{"formula": "iridium monoboride", "case": "thin (112̄0)-oriented layer, thickness ≈ 14 Å", "xc": "r²SCAN", "workfunction [eV]": 5.39}
{"formula": "(1 1 0)-oriented UAu₂Al₂ surface", "sg": "No. 67", "case": "4.3 Å thick layer", "xc": "GGA-PBEsol", "remark": "not the ground state", "workfunction [eV]": 4.22}
{"formula": "(1 1 0)-oriented VRuGa surface", "sg": "No. 107", "case": "10.6 Å thick layer", "xc": "r2SCAN+SOC", "workfunction [eV]": 4.76}
{"formula": "NbCo2Ni", "sg": "R-3m", "case": "(0001) surface, 12.3 Å film", "xc": "r²SCAN", "workfunction [eV]": 4.95}
{"formula": "(1 0 0)-oriented Pt₂NiZn surface", "sg": "No. 139", "case": "3.9 Å thick layer", "xc": "r2SCAN+SOC", "workfunction [eV]": 5.06}
{"formula": "(0 1 0)-oriented ordered NbW₀.₅Mo₁.₅ surface", "sg": "No. 65", "case": "20.2 Å thick layer", "xc": "r2SCAN+SOC", "workfunction [eV]": 4.55}
{"formula": "(1 1 0)-oriented YZrN₂ surface", "sg": "No. 123", "case": "4.7 Å thick layer", "xc": "WC", "remark": "doubtful", "workfunction [eV]": 1.31}
{"formula": "Ti2TaMo2", "sg": "R-3m", "case": "(0001) surface, 13.9 Å film", "xc": "HSE", "workfunction [eV]": 3.51}
{"formula": "MoAs", "sg": "P-6m2", "case": "(11-20) surface, 10.0 Å film", "xc": "GGA-PBEsol", "workfunction [eV]": 4.63}
{"formula": "(0 1 0)-oriented PuNiC₂ surface", "sg": "No. 38", "case": "4.5 Å thick layer", "xc": "HSE", "workfunction [eV]": 3.64}
{"formula": "PtTa₂S₄Se₂", "case": "Br substitutional on Se (Br_Se) in a sheet, 1 of 10 replaced", "xc": "GAM", "workfunction [eV]": 5.01}
{"formula": "(1 0 0)-oriented Ti₂Se surface", "sg": "No. 12", "case": "13.7 Å thick layer", "xc": "r2SCAN+SOC", "workfunction [eV]": 4.13}